{"formula": "AlEt3 adsorbed on 4H-SiC(0001), with one H on each top Si atom", "case": "coverage 1.02 per nm², intact", "xc": "r²SCAN+rVV10", "shortest nonbonded distance from adsorbate Al to surface H [Å]": 2.58}
{"formula": "Al(NMe2)3 adsorbed on Si(100)-(2×1), with one H on each dimer atom", "case": "coverage 0.85 per nm², intact", "xc": "r²SCAN+rVV10", "remark": "at best metastable, as a reacted form is lower in r2SCAN+rVV10", "shortest nonbonded distance from adsorbate Al to surface H [Å]": 2.54, "largest change in Al-N bond length on adsorption [Å]": 0.010}
{"formula": "AlEt3 adsorbed on Ru(0001), with a full layer of H in fcc hollows", "case": "coverage 0.99 per nm², intact", "xc": "r²SCAN+rVV10", "shortest nonbonded distance from adsorbate Al to surface H [Å]": 2.50, "largest change in Al-C bond length on adsorption [Å]": 0.011}